## 4H-SiC (space group P63mc), vacancy of C next to a vacancy of C, 4H polytype, charge -2, on the C site with 4 Si at 1.89 Å, atom: C with 4 Si at 1.84 to 1.89 Å, 3.2 Å from the defect
r2SCAN ΔSCF results
remark: such values missed their lab check
C 1s core-level shift relative to the same site in the perfect crystal: -1.13 eV
C 1s XPS chemical shift vs. the mean of all carbon sites in the defect-free crystal: -1.16 eV
C 1s initial-state CLS vs. the equivalent site in defect-free bulk: -1.03 eV
core-hole screening component of the carbon 1s XPS chemical shift vs. the same crystallographic site in the defect-free crystal: -0.10 eV

## clean a-InGaZnO$_4$ slab, C atom (in C2H5O; bonded to 3 H and C) of reacted Si(OEt)4 (split into C6H15O3Si (on O and Zn) and C2H5O (on Zn)), θ = 0.86 nm⁻²
HSE06 ΔSCF on r2SCAN+rVV10 geometries results
remark: not checked against measurements; one small patch, and a learned potential made the glass; other products may be lower
core-level C 1s binding-energy shift (relative to C bonded to 3 H and C in gaseous Si(OEt)4): -0.21 eV

## amorphous Al$_2$O$_3$ with 7.2 OH groups/nm², C atom (in CH3; bonded to 3 H, and to Al of the surface) of reacted AlMe3 (split into C2H6Al (on O) and CH3 (on Al)), θ = 0.90 nm⁻²
PBEsol ΔSCF on r2SCAN+rVV10 geometries results
remark: not checked against measurements; one small patch, and a learned potential made the glass; the surface is metastable, as it has a lower form; other products may be lower
C 1s core-electron binding energy shift (ΔCEBE) relative to C attached to 3 H and Al in an isolated Al(CH3)3 molecule: -1.81 eV

## amorphous HfO2 with 6.7 OH per nm², C atom (bonded to 3 H and C) of intact adsorbed acetic acid, coverage 0.84 per nm²
r2SCAN ΔSCF on r2SCAN+rVV10 geometries results
remark: not checked against measurements; one small patch, and a learned potential made the glass
ΔE$_B$(C 1s) relative to C coordinated by 3 H and one C in AcOH gas: -0.87 eV
C 1s chemical shift in the initial-state approximation, referenced to carbon bonded to 3 H and one C in the free AcOH molecule: 0.34 eV
core-hole screening contribution to the C 1s binding energy shift with respect to C bound to 3 H and another C in gaseous AcOH: -1.21 eV

## clean RuAl(110), C atom (bonded to O and Mo, and to 2 Ru of the surface) of intact adsorbed Mo(CO)6, θ = 1.00 nm⁻²
r2SCAN ΔSCF on r2SCAN+rVV10 geometries results
remark: not checked against measurements; at best metastable, as a reacted form is lower
C 1s core-level shift (work function of the adsorbate-free surface added) with respect to C bound to O and Mo in gaseous molybdenum hexacarbonyl: -3.22 eV
initial-state part of the C 1s shift (relative to C bonded to O and Mo in gaseous hexacarbonylmolybdenum, after adding the adsorbate-free surface's work function): -0.10 eV
final-state (screening) part of the C 1s shift (relative to C bonded to O and Mo in gaseous hexacarbonylmolybdenum, after adding the adsorbate-free surface's work function): -3.12 eV

## pristine β-Si$_3$N$_4$(0001), C atom (in CH3; bonded to 3 H, and to Si of the surface; one of 3 alike) of reacted GaMe3 (split into Ga (on N) and 3 × CH3 (on Si)), θ = 0.67 nm⁻²
PBEsol ΔSCF on r2SCAN+rVV10 geometries results
remark: not checked against measurements; the surface is metastable, as it has a lower form; other products may be lower
chemical shift ΔE$_b$ of the C 1s core level relative to C with 3 H and one Ga as bonded neighbours in an isolated Ga(CH3)3 molecule: -0.18 eV

## α-cristobalite SiO2(101) with 4.9 single silanols per nm², C atom (in a molecule with no bond to the surface; bonded to 3 H and N; one of 3 alike) of intact adsorbed NMe3, coverage 0.61 per nm²
PBEsol ΔSCF on r2SCAN+rVV10 geometries results
remark: not checked against measurements
core-level C 1s binding-energy shift (relative to C bonded to 3 H and N in gaseous NMe3): 0.27 eV

## bare AlN(10-10), C atom (bonded to 3 H and N; one of 2 alike) of intact adsorbed SiMe3(NMe2), coverage 1.08 per nm²
r2SCAN ΔSCF on r2SCAN+rVV10 geometries results
remark: not checked against measurements; at best metastable, as a reacted form is lower
E$_B$(C 1s) − E$_B$(C 1s of C bonded to 3 H and one N in SiMe3(NMe2) gas): -0.22 eV
initial-state term of the carbon 1s core-level shift (CLS), taking carbon bonded to 3 H and N in an isolated (CH₃)₃SiN(CH₃)₂ molecule as zero: 1.24 eV
ΔBE_FS(C 1s) (final-state term, vs C bonded to 3 H and N in gas-phase Me3SiNMe2): -1.46 eV

## bare (0001)-oriented ruthenium surface, C atom (in C2H6Si; bonded to 3 H and Si) of the adsorbed product of the step SiMe3* → SiMe2* + Me* (earlier: SiMe3(NMe2) dissociates at its bond to NMe2), θ = 0.99 nm⁻²
r2SCAN ΔSCF on r2SCAN+rVV10 geometries results
remark: not checked against measurements; the product may have lower forms
C 1s BE shift from C attached to 3 H and one Si in TMSDMA vapor, after addition of the adsorbate-free substrate's work function: -0.76 eV
initial-state contribution to ΔE$_B$(C 1s), referred to the vacuum level by adding the adsorbate-free slab's work function, relative to the C site with one Si and 3 H neighbors in (CH3)3SiN(CH3)2(g): 1.47 eV
final-state contribution to the C 1s core-level shift relative to C bonded to 3 H and Si in gas-phase SiMe3(NMe2) (work function of the adsorbate-free surface added): -2.23 eV

## bare Rh(111), C atom (bonded to 3 H and C; 6.5 Å above the adsorbate-free surface's top heavy atom) of intact adsorbed Si(OEt)4, coverage 1.01 per nm²
RPBE ΔSCF on r2SCAN+rVV10 geometries results
remark: not checked against measurements; the hole is probably overscreened in this small cell; a charge-transfer final state, so the main line may lie higher
core-level C 1s binding-energy shift (relative to C bonded to 3 H and C in gaseous Si(OEt)4, after adding the adsorbate-free surface's work function): 1.05 eV

## bare W(110), C atom (bonded to H and 2 C, and to 2 W of the surface; C-C 1.48 to 1.52 Å, C-surface W 2.29 to 2.49 Å) of intact adsorbed RuCp2, coverage 0.88 per nm²
r2SCAN ΔSCF on r2SCAN+rVV10 geometries results
remark: not checked against measurements; partly dissociated, with a bond stretched by over 18%
C 1s core-level shift (CLS) referenced to C with one H, 2 C and one Ru as neighbors in the free ruthenocene molecule, with the adsorbate-free substrate's work function added: -0.30 eV
initial-state part of the C 1s shift (relative to C bonded to H, 2 C and Ru in gaseous RuCp2, after adding the adsorbate-free surface's work function): 2.43 eV
final-state (screening) part of the C 1s shift (relative to C bonded to H, 2 C and Ru in gaseous RuCp2, after adding the adsorbate-free surface's work function): -2.73 eV

## O-covered Ir(111) (0.25 ML, fcc sites, 2×2), C atom (in C9H15Pt; bonded to H, 2 C and Pt; one of 3 alike) of the adsorbed product of the step Pt(MeCp)Me3 → C9H15Pt* + H* (Pt(MeCp)Me3 dissociates at a C-H bond of the ring's methyl), θ = 0.98 nm⁻²
PBEsol ΔSCF on r2SCAN+rVV10 geometries results
remark: not checked against measurements; the product may have lower forms
core-level C 1s binding-energy shift (relative to C bonded to H, 2 C and Pt in gaseous Pt(MeCp)Me3, 1.43, 1.43 and 2.33 Å from its heavy neighbours, after adding the adsorbate-free surface's work function): 0.27 eV

## bare (0001)-oriented cobalt surface, C atom (bonded to H, C and N, and to Co of the surface; one of 2 alike) of intact adsorbed pyrrole, θ = 1.19 nm⁻²
RPBE ΔSCF on r2SCAN+rVV10 geometries results
remark: not checked against measurements
core-level C 1s binding-energy shift (relative to C bonded to H, N and C in gaseous pyrrole, after adding the adsorbate-free surface's work function): -0.57 eV

## bare Mo(110), C atom (in CH3; bonded to 3 H, and to 3 Mo of the surface; one of 2 alike) of the adsorbed product of the step AlMe2* → AlMe* + Me* (earlier: AlMe3 monomer dissociates at its bond to Me), coverage 0.89 per nm²
RPBE ΔSCF on r2SCAN+rVV10 geometries results
remark: not checked against measurements; the product may have lower forms
vacuum-referenced C 1s BE shift (adsorbate-free substrate's work function added) from the vapor-phase AlMe3 value for C with bonds to 3 H and Al: -0.76 eV

## hydroxylated monoclinic ZrO2(-111), with 4.5 bridging OH per nm², C atom (in C4H10O3P; bonded to 2 H and 2 C; one of 2 alike) of reacted BuPO3H2 (split into C4H10O3P (on Zr) and H (on O)), coverage 0.75 per nm²
HSE06 ΔSCF on r2SCAN+rVV10 geometries results
remark: not checked against measurements; other products may be lower
core-level C 1s binding-energy shift (relative to C bonded to 2 H and 2 C in gaseous BuPO3H2, 1.52 and 1.52 Å from its heavy neighbours): -0.77 eV

## p(2×2) asymmetric-dimer reconstruction of clean Si(100), C atom (in C6H16NSi; bonded to 3 H and C; one of 4 alike) of reacted SiH3(NiPr2) (split into C6H16NSi (on Si) and H (on Si)), θ = 0.85 nm⁻²
HSE06 ΔSCF on r2SCAN+rVV10 geometries results
remark: not checked against measurements; other products may be lower
ΔE$_B$(C 1s) relative to C coordinated by 3 H and one C in SiH$_3$(NiPr$_2$) gas: 0.17 eV

## pristine NiSi(010) in the Pnma setting with b as the smallest lattice parameter, C atom (bonded to O and Co, and to Ni of the surface) of intact adsorbed CoCp(CO)2, θ = 0.89 nm⁻²
PBEsol ΔSCF on r2SCAN+rVV10 geometries results
remark: not checked against measurements; the thin slab distorts; the surface is metastable, as it has a lower form; partly dissociated, with a bond stretched by over 18%; a bond of the surface opens
ΔBE(C 1s) vs. C bonded to O and Co in CpCo(CO)2(g), adsorbate-free work function added: -2.19 eV

## clean NiAl(110), C atom (in C2H6In; bonded to 3 H and In; one of 2 alike) of reacted InMe3 (split into C2H6In (on Al and Ni) and CH3 (on Al and Ni)), θ = 1.08 nm⁻²
r2SCAN ΔSCF on r2SCAN+rVV10 geometries results
remark: not checked against measurements; other products may be lower
C 1s XPS chemical shift vs. gas-phase In(CH3)3 (C bonded to 3 H and In) after adding the surface's pre-adsorption work function: -1.40 eV
initial-state part of the C 1s shift (relative to C bonded to 3 H and In in gaseous InMe3, after adding the adsorbate-free surface's work function): 0.75 eV
final-state (screening) part of the C 1s shift (relative to C bonded to 3 H and In in gaseous InMe3, after adding the adsorbate-free surface's work function): -2.15 eV

## SiO$_2$/4H-SiC(1$\bar{1}$00), C atom (bonded to 1 O at 1.47 Å and 3 Si at 1.87 to 1.90 Å; 1.1 Å into the 4H-SiC from the interface) in a stack
HSE06 ΔSCF results
remark: atoms' shifts narrowly missed their lab check; one small model of the interface
ΔE$_B$(C 1s) referenced to the average line position inside the 4H-SiC layer: 1.49 eV

## cubic diamond (C), substitutional ruthenium (RuC), charge 0, atom: C with 3 C at 1.51 Å and 1 Ru at 1.81 Å, 1.8 Å from the defect
HSE06 ΔSCF on r2SCAN geometries results
remark: such values missed their lab check
C 1s XPS chemical shift relative to the defect-free host: -1.31 eV

## clean GaAs(110), C atom (in C2H5; bonded to 2 H and C, and to Ga of the surface) of reacted ZnEt2 (split into C2H5Zn (on As) and C2H5 (on Ga)), θ = 0.74 nm⁻²
HSE06 ΔSCF on r2SCAN+rVV10 geometries results
remark: not checked against measurements; other products may be lower
core-level C 1s binding-energy shift (relative to C bonded to 2 H, C and Zn in gaseous ZnEt2): -1.36 eV